DFT results

Formula  System  Theory  Remark  Net W growth per cycle (200 °C) [atoms/nm²]  Net W growth per cycle (300 °C) [atoms/nm²]  Net W growth per cycle (400 °C) [atoms/nm²]
thermal atomic layer deposition of W on W(110) from WCl₅ and O₂, with WCl₅ dosed first  doses: 10 Pa for 2 s then 100 Pa for 10 s, with 5 s purges  a mean-field microkinetic model on r²SCAN+rVV10//rev-vdW-DF2 (worse than guessing on published processes)  this model missed its lab check; saturation is unsure, as dense layers rebuild the surface; no growth of W, with solid W17O47 favoured; that may be false, as this functional puts deposition too far uphill  0.00  0.00  0.00